H₄MgCdO₄ [P1]; DFT-LDA (remark: doubtful: it includes the strain energy of another functional's geometry); mixing energy relative to H₂CdO₂ and H₂MgO₂ in the Cm structure: 8.621 meV atom⁻¹